* triclinic AlIn2AuO6 (P-1, triclinic): DFT-HSE06 θ_D from the mean sound velocity 458.2 K
* NbCu2 (P6/mmm): r2SCAN+rVV10 DOS near E_F (about ±0.2 eV) 0.302 states/eV per atom, ⟨v_F⟩ 5.322 10⁵ m/s
* monoclinic WNbS2TeSe (Pm, monoclinic): LAK DOS near E_F (about ±0.4 eV) 0.361 states/eV per atom
* tetragonal CdCu2SiSe4 (I-42m, tetragonal): r2SCAN+rVV10 formation energy per atom -0.46 eV atom⁻¹
* tetragonal Zr2TaIr (P42/mmc, tetragonal): DFT-PBEsol room-temperature resistivity 53.0 μΩ-cm
* trigonal TiCo5S6 (P-31m, trigonal): DFT-HSE06 theoretical band gap E_g 0.00 eV
* rhombohedral BaScB2O6 (R-3, rhombohedral): DFT-r2SCAN DOS near E_F (about ±0.2 eV) 0.467 states/eV per atom, Hill-averaged shear modulus G_H 28.25 GPa, E_Hill 76.28 GPa, elastic tensor component C11 197.3 GPa, elastic tensor component C12 79.38 GPa, elastic tensor component C13 50.22 GPa
* monoclinic HfSnSe2Te2 (C2/m, monoclinic), +2% (100) biaxial strain: rVV10 (remark: doubtful) lattice constant a 14.25 Å, (100) out-of-plane strain -2.178 %
* monoclinic Ba6SSe3Te2 (C2/m, monoclinic): DFT-PBEsol bulk modulus 38 GPa
* orthorhombic SrCuO2 (Cmcm, orthorhombic), -2% (010) biaxial strain: optPBE-vdW ΔE vs. the undeformed cell 5.948 meV/atom, half-trace of the in-plane stress tensor (compression negative) -3.044 GPa
* cubic CrIr3 (Pm-3m, cubic): HSEsol theoretical band gap E_g 0.00 eV
* rhombohedral Sc2SiTe (R-3m, rhombohedral): rev-vdW-DF2 DOS near E_F (about ±0.4 eV) 0.258 states/eV per atom